When GaAl$_{2}$Lu$_{2}$N$_{5}$ (R$\bar{3}$m) is calculated with SevenNet-l3i5 (machine-learned potential), the volume is 10.6 Å³ per atom.
When Pt$_{3}$S$_{4}$O$_{2}$ (R3) is calculated with SevenNet-0+D3(BJ) (machine-learned potential), the volume is 15.7 Å³ per atom.